At the RPBE level, the (110) surface plane of LaRhSi [#198] (remark: on (110), nearest to Rh and Si) shows a RPBE activation energy for N2 dissociation from the gas phase of 0.41 eV, a RPBE energy barrier for N2 dissociation from the molecularly adsorbed state of 0.84 eV, a DFT-RPBE transition state energy for dissociative chemisorption of N2 of 0.41 eV and a RPBE dissociative adsorption energy of N2 (adjacent fragments) of -0.76 eV. At the r2SCAN+rVV10 level, the (10-12) surface of CaCuSb [P63/mmc] shows an E_vac − E_F of 3.51 eV. According to r2SCAN, Zr5Sn4 [P63/mcm] has a ΔE_f of -0.65 eV atom⁻¹. At the r2SCAN+rVV10 level, K2BaO2 [R-3m] shows a V/N of 22.2 Å³ per atom. At the r2SCAN level, KSc2F7 [#65] shows a ΔE_f of -4.06 eV atom⁻¹. At the r2SCAN+rVV10 level, K2La2Bi2O [#139] shows a magnetization M of 0.00 μB per atom. According to PBE, Zr2Sn2C [#166] has a V/N of 20.0 Å³ per atom. According to r2SCAN+rVV10, MnBrCl [C2/m] has a mass density of 3.84 g/cc, an energy relative to the most stable decomposition products of 2 meV atom⁻¹ and a crystal binding energy relative to isolated atoms of 3.53 eV atom⁻¹. According to r2SCAN+rVV10, the (11-20) surface of Mg3Ga2S6 [R3] has a χ (semilocal DFT) of 3.79 eV and an ionization potential (semilocal DFT) of 6.36 eV. According to r2SCAN+rVV10, ScInF6 [#13] has a magnetization M of 0.00 μB per atom. At the r2SCAN level, Gd3SnC [#221] shows a magnetization M of 4.37 μB per atom. At the r2SCAN level, the (001) surface plane of CsIr2As2 [#139] (different surface termination) shows a specific surface energy of 0.53 J/m^2. According to r2SCAN, Sc2In2Ti3N4 [#166] has a ΔE_f of -1.54 eV atom⁻¹. At the PBE level, Ni2ZnGe [#4] shows a mass density of 8.38 g/cc, an energy relative to the most stable decomposition products of 10 meV atom⁻¹, a crystal binding energy relative to isolated atoms of 3.86 eV atom⁻¹ and an electronic density of states at the Fermi level N(E_F) of 0.36 per eV per atom. At the HSE06 level, RbI7 [#14] shows a calculated minimum direct band gap of 1.53 eV. According to r2SCAN, the (010) surface of CuS2 [Pnnm] has a specific surface energy of 0.30 J/m^2. At the PBEsol level, a 3-fold coordinated fluorine atom in a 4 nm HfO2 dielectric (1.6 nm SiO2 underlayer, +0.2 V dipole) shows an EOT of 2.50 nm. According to r2SCAN, Er2ScNi2 [#127] has a ΔE_f of -0.35 eV atom⁻¹. According to our DFT code (PBEsol), HfO2: monoclinic HfO2 with 2 N and 1 O added, structure ea1f0c has an energy relative to the starting structure of -3.72 eV. According to our DFT code (PBEsol), Si: silicon with 1 B and 3 N added, and 3 Si removed, structure 2f87d0 has an energy relative to the starting structure of -0.71 eV. At the r2SCAN+rVV10 level, MnOCl [P21/m] shows a V/N of 16.4 Å³ per atom. According to r2SCAN, NiPtSn2 [#187] has a magnetization M of 0.00 μB per atom. At the r2SCAN+rVV10 level, Cd2Br3 [P-3m1] shows a V/N of 29.5 Å³ per atom. According to r2SCAN+rVV10, LiBiOCl2 [#129] has a mass density of 5.48 g/cc, an energy relative to the most stable decomposition products of 28 meV atom⁻¹ and a crystal binding energy relative to isolated atoms of 3.65 eV atom⁻¹. At the DFT code (r2SCAN) level, 10^17.5 cm⁻³ Cd-doped GaAs from growth at 475 °C and anion share 0.4 shows a base-10 logarithm of the hole concentration per cm³ of 17.44, an E_A − E_V of 0.0278 eV and a supersaturation Δμ of -0.295 eV. At the VASP (PBEsol with hybrid band edges) level, GaAs, doped with 10^19.25 cm⁻³ Be, grown at 550 °C with anion share 0.75 and 10^−1 bar of hydrogen, annealed at 550 °C shows a base-10 logarithm of the hole concentration per cm³ of 19.25, an E_A − E_V of 0.0202 eV and a supersaturation Δμ of -0.122 eV. At the DD-r2SCANH with spin-orbit coupling level, NaLuO2 [R-3m] shows a calculated E_g of 7.10 eV. According to PBEsol, NiRhSb2Te2 [#2] has a mass density of 8.29 g/cc and an electronic density of states at the Fermi level N(E_F) of 0.42 per eV per atom. According to optB86b-vdW, GaAlSeS2 [#164] has a mass density of 3.74 g/cc and an energy relative to the most stable decomposition products of 43 meV atom⁻¹. At the r2SCAN level, BeRh2O4 [#227] shows a ΔE_f of -1.36 eV atom⁻¹. According to r2SCAN, Mo3P7 [#229] has a magnetization M of 0.00 μB per atom. According to r2SCAN, Ni4GeSi [#62] has a calculated E_g of 0.00 eV.